free-standing (001)-cut membrane of rutile-structured SnO₂ (P42/mnm) comprising 7 cationic layers, bare by r2SCAN+rVV10 (remark: not checked against measurements) -> cation sublattice layer spacing L1–L2 (L1 at the surface, both faces averaged) 1.304 angstrom, cation sublattice layer spacing L2–L3 (L1 at the surface, both faces averaged) 1.763 angstrom, cation sublattice layer spacing L3–L4 (L1 at the surface, both faces averaged) 1.559 angstrom
CH/Rh(111), 1.01 nm² cell by optB88-vdW//rev-vdW-DF2 -> mean formation energy per adsorbate at 1.0 per nm², against CH₄(g) and H₂(g) 0.66 eV, mean formation energy per adsorbate at 4.0 per nm², against CH₄(g) and H₂(g) 0.70 eV, mean formation energy per adsorbate at 6.0 per nm², against CH₄(g) and H₂(g) 0.74 eV, mean formation energy per adsorbate at 7.9 per nm², against CH₄(g) and H₂(g) 0.79 eV, mean formation energy per adsorbate at 9.9 per nm², against CH₄(g) and H₂(g) 0.93 eV, mean formation energy per adsorbate at 11.9 per nm², against CH₄(g) and H₂(g) 1.05 eV
gas-phase ion-pair formation e⁻ + Ru(MeCp)(NH2) → Ru(MeCp)⁺ + NH2⁻ + e⁻ by PBE0-D3(BJ)//ωB97X-D3(BJ) (remark: not checked against measurements) -> thermochemical threshold E_th(0 K) 8.92 eV
amorphous-phase In₂O₃, O atom (neighbours In at 2.16 Å (which has 5 O), In at 2.16 Å (5 O), In at 2.23 Å (5 O), In at 2.28 Å (5 O); 2.29 Å from the defect) at an O vacancy (charge +2; the missing O was bonded to 4 In; nearest metals In at 2.2 Å, In at 2.4 Å, In at 2.4 Å, In at 2.7 Å and In at 4.0 Å) by HSE06 on r2SCAN geometries (remark: such values missed their lab check; a learned potential made the glass) -> ¹⁷O quadrupolar coupling constant C_Q 1.52 MHz, quadrupolar asymmetry 0.47
the reaction H2O* + F* → HF* + OH* on W(110) by harmonic transition-state theory on optB88-vdW//rev-vdW-DF2 (remark: the same calculation in rev-vdW-DF2 missed its lab check on barriers) -> base-10 logarithm of the per-site reverse rate constant in s⁻¹ at 300 °C and unit coverages 11.1
protolytic ligand substitution of WF₆(g) with (CH₃)₂NNH₂(g) that produces W(CH₃N(CH₃)NH)F₅(g) and releases HF(g) by transition-state theory with Eckart tunneling on PW6B95-D3(BJ)//ωB97X-D3(BJ) (remark: the same calculation in ωB97M-V missed its lab check on rates) -> log10 of the high-pressure-limit rate constant (cm³ molecule⁻¹ s⁻¹) at 100 °C -23.8, log10 of the high-pressure-limit rate constant (cm³ molecule⁻¹ s⁻¹) at 200 °C -22.1, log10 of the high-pressure-limit rate constant (cm³ molecule⁻¹ s⁻¹) at 300 °C -20.9, log10 of the high-pressure-limit rate constant (cm³ molecule⁻¹ s⁻¹) at 400 °C -20.0
conversion of [Cu(H₂O)₄]⁺ plus C₂H₄N₄ to [Cu(C₂H₄N₄)(H₂O)₂]⁺ plus 2 H₂O in aqueous medium, ligand, in any protonation state: 3-amino-1,2,4-triazole by PBE0-D3(BJ)/SMD//B3LYP-D4 with 12 explicit outer waters (remark: the same calculation in ωB97M-V/SMD missed its lab check; the method's mean absolute error on like measurements is 2.2 log units; a structure keeps a stray imaginary mode) -> log10 of the complex formation constant at 25 °C 5.3
amorphous phase of In-Ga-Zn-O with 1:3:6 cation stoichiometry, O atom (bonded to 2 Ga and 2 Zn; 3.45 Å from the defect) at interstitial H (charge -1; as a hydroxyl; nearest metals Zn at 2.3 Å, Zn at 2.4 Å, Ga at 2.4 Å, Zn at 2.7 Å and Zn at 2.9 Å) by HSE06 on r2SCAN geometries (remark: such values missed their lab check; a learned potential made the glass; metals trap two of the electrons, and in HSE06 such forms are almost never as stable as charge +1) -> ¹⁷O quadrupolar coupling constant C_Q 2.06 MHz
isolated slab with 6 metal-atom layers built from bulk P21/c HfO₂ in the (1̄11) orientation, bare, doped with 1 Ti for Hf per 44 Å² cell, dopants in the outermost cation layer by r2SCAN+rVV10 (remark: not checked against measurements; the k-mesh can miss a band edge) -> depth of the valence band maximum below the vacuum level of the face near the dopants 7.00 eV, IE (face away from the dopants) 6.85 eV, electron affinity E_ea of the film face nearer the dopant atoms 3.58 eV, E_vac − E_CBM at the far surface 3.43 eV, computed band gap (counting any surface states) 3.42 eV
the reaction CH3CH2CH2C* → CH3CH2CHC* + H* on Si-terminated C49-TiSi2(021) (axes a < c < b) by r2SCAN+rVV10//rev-vdW-DF2 (remark: not checked against measurements) -> Δ_rE for separately adsorbed species 0.27 eV
CHCO* → CHC* + O* on Ru(0001) precovered with 11.8 O/nm², 1.02 nm² cell by optB88-vdW//rev-vdW-DF2 (remark: not checked against measurements; an adsorbed state may be short-lived) -> Δ_rE for separately adsorbed species 0.86 eV
reactant complex of the gas-phase oxidative addition Ir(C2H4)(acac) + HCl → IrH(C2H4)(acac)Cl, singlet; acac: acetylacetonate by ωB97X-D3(BJ) -> ΔS(298 K, 1 bar) relative to separated reactants -143.6 J/(mol K), sum of Hirshfeld atomic charges Σq over the fragment from reactant 1 -0.23 e
gaseous MoF2Cl3 by PBE0-D3(BJ) -> μ 0.23 D, orbital energy of the HOMO -7.99 eV, computed E_LUMO − E_HOMO 2.87 eV, zero-point correction 23.2 kJ mol⁻¹, entropy at 298 K and standard pressure 387 J/(mol K), harmonic frequency of the mode with the highest IR intensity 413 cm-1
Si(100)-(2×1), with one Cl on each dimer atom, etch step (*Ge)(*Si)(*SiCl)SiCl + HCl(g) → (*Ge)(*Si)SiCl2 + *SiHCl (HCl breaking the Si-Si dimer bond; Ge in place of one of the site's Si neighbours), 1.18 nm² cell by transition-state theory on RPBE//r2SCAN+rVV10 (remark: r2SCAN+rVV10 missed its lab check on barriers; a lower path may exist) -> log10 of the rate per vacant site in s⁻¹ for barrier crossing from the gas phase, 1 Torr and 25 °C -36.5, log10 of the rate per vacant site in s⁻¹ for barrier crossing from the gas phase, 1 Torr and 250 °C -19.7, log10 of the rate per vacant site in s⁻¹ for barrier crossing from the gas phase, 1 Torr and 600 °C -10.7
alpha-Ti [P63/mmc] by RPBE (remark: not checked against measurements; the lattice has imaginary phonons at 295 K in one or more functionals) -> (ħω_p,a)² 13.5 eV², c-axis Drude plasma energy squared 14.3 eV²
gas-phase reaction HfCl4 + Si(OH)(NH2)3 → Hf(OSi(NH2)3)Cl3 + HCl, second reactant: a molecular model of a silanol on nitride; surface modeled: silicon nitride by ωB97X-D3(BJ) (remark: the new group bends back onto the metal, which a surface may not allow) -> entropy change of the reaction at 298 K and 1 bar -33.4 J/(mol K), zero-point vibrational energy contribution to the heat of reaction -6.7 kJ mol⁻¹
electron-impact cracking of MoHCl₄ gas to MoHCl₃⁺ + Cl + 2e⁻ by CCSD(T)//ωB97X-D3(BJ) (remark: not checked against measurements) -> thermochemical threshold E_th(0 K) 11.16 eV
the reaction SiH2Cl2* → SiHCl2* + H* on Si-terminated CoSi2(111) precovered with 16.1 Si per nm², 1.12 nm² cell by RPBE//rev-vdW-DF2 (remark: the clean surface's value is doubtful; it binds differently on the clean surface) -> difference in gas-referenced transition-state energy between the covered and clean surfaces (covered − clean) 0.39 eV
clean cubic TaN(100) in a distorted geometry, O atom (in CO; bonded to C, and to Ta of the surface) of reacted CO (turned into CNO (with N from the slab, on Ta)), coverage 0.65 per nm² by PBEsol ΔSCF on r2SCAN+rVV10 geometries (remark: not checked against measurements; the thin slab distorts; the surface is metastable, as it has a lower form; includes a rearrangement of the slab; the slab is probably too thin, so it may be 0.4 eV off; other products may be lower) -> O 1s core-level shift (CLS) from O bound to C in gas-phase CO after conversion to the vacuum scale by adding the adsorbate-free surface's work function -5.71 eV
Hf(NMe2)4 adsorbed on hydroxylated β-Ga2O3(010), with 5.8 terminal OH and 5.8 bridging OH per nm², coverage 0.73 per nm², intact by r2SCAN+rVV10 (remark: at best metastable, as a reacted form is lower in r2SCAN+rVV10) -> deformation energy of the surface 1.31 eV, E(adsorbate in adsorbed geometry) − E(relaxed free adsorbate) 1.60 eV, interaction energy of the deformed adsorbate and surface -4.70 eV, non-local dispersion part of the adsorption energy -0.97 eV
gas-phase dissociative electron attachment e⁻ + ZrCpH2 → ZrH2⁻ + Cp by CCSD(T)//ωB97X-D3(BJ) (remark: not checked against measurements) -> thermochemical threshold E_th(0 K) 4.00 eV
two-atom system of uncharged S and Co in free space, lowest electronic state found, head-on collision, by centre-of-mass energy by scalar-relativistic PBE0 (remark: not checked against measurements) -> internuclear separation at closest approach for E = 1 eV 1.521 angstrom, internuclear separation at closest approach for E = 3 eV 1.459 angstrom, internuclear separation at closest approach for E = 10 eV 1.322 angstrom, internuclear separation at closest approach for E = 30 eV 1.119 angstrom, internuclear separation at closest approach for E = 100 eV 0.878 angstrom, internuclear separation at closest approach for E = 300 eV 0.684 angstrom
low-density a-InGaZnO₄ (ρ = 4.75 g/cm³), O atom (bonded to 3 Ga at 1.89 to 1.92 Å), defect-free, quenched sample 8 by HSE06 on r2SCAN geometries (remark: such values missed their lab check; a learned potential made the glass) -> ¹⁷O quadrupolar coupling constant C_Q 6.41 MHz
baddeleyite (zirconium(IV) oxide), complex of germanium on the zirconium site and fluorine on the oxygen site, charge +1, on the O site with 3 Zr at 2.05 to 2.16 Å by DFT-r2SCAN -> net atomic charge from Bader analysis for one O atom 4.3 Å from the center of the defect -1.36 e